First-principles data

## amorphous In-Ga-Zn oxide (In:Ga:Zn = 5:1:6), In atom (neighbours O at 2.04, 2.05 and 2.31 Å; H at 2.13 Å; nearest metal Zn at 2.97 Å; 2.1 Å from the defect) with the most spin in its sphere at an O vacancy holding one H (charge 0; as H on metal; the missing O was bonded to 1 In, 1 Ga and 1 Zn; nearest metals Ga at 2.0 Å, In at 2.1 Å, Zn at 2.5 Å, Zn at 3.3 Å and Zn at 3.7 Å)
HSE06 on r²SCAN geometries results
remark: a learned potential made the glass; it may ionize in a larger cell; this form is never the stable one in HSE06
net s spin on the atom (in its PAW sphere): 0.187 electrons
net p spin on the atom (in its PAW sphere): 0.099 electrons
net d spin on the atom (in its PAW sphere): -0.001 electrons

## aqueous [Hf(C2H4NO2)(C2H5NO2)(OH)(H2O)3]²⁺, pentagonal bipyramidal, singlet, ligand bound by 1 amine N and 2 carboxyl O, protonated at amine N; ligand, in any protonation state: glycinate
ωB97M-V/SMD//B3LYP-D4 with 12 explicit outer waters results
total intrinsic atomic orbital charge on the outer waters: 0.45 e

## bare InP(110), band of the P-Si stretch of Si bonded to three C and P (one mode per cell) at the reacting site after the step SiMe3(NMe2) → SiMe3* + NMe2*, 1.5 nm² supercell
DFT (PBEsol) results
remark: the product may have lower forms
mean length of the stretching bonds: 2.278 Å

## monoclinic HfO2 (P21/c), Ba on Hf's site next to F on O's site, charge 0, spin 1/2, on the O site with 3 Hf at a mean 2.08 Å, about C1 symmetry, nucleus: Hf with 7 O at 1.98 to 2.36 Å, 2.27 Å from the atom with the most spin
PBEsol on HSE06 geometries results
remark: this charge is never the stable one
net spin on the atom (in its Voronoi cell): -0.009 electrons